Simulation summary

GaAl3P2As2 (space group Amm2), neutral As vacancy, 32-atom cell by hybrid DFT (HSE06) => calculated maximum gap around the Fermi energy 0.868 eV, calculated ε(lowest unoccupied) − ε(highest occupied) 0.268 eV, total spin magnetic moment of the cell 1 μ_B, highest spin moment of any atom 0.079 μ_B
MgC2 (space group P42/mnm), Te substituting for Mg, 6.25% Te by hybrid DFT (HSE06) => calculated maximum gap around the Fermi energy 1.850 eV, calculated ε(lowest unoccupied) − ε(highest occupied) 1.850 eV
CuIn₂Se₃Cl (space group P1) by DFT (LDA) => calculated maximum gap around the Fermi energy 0.548 eV, calculated ε(lowest unoccupied) − ε(highest occupied) 0.548 eV
In₅AlP₂As₄ (space group P3m1), Sb atom occupying a P lattice site (next to 3 Al and 1 In), 1 of 8 replaced by DFT (r2SCAN) => calculated maximum gap around the Fermi energy 0.522 eV, calculated ε(lowest unoccupied) − ε(highest occupied) 0.522 eV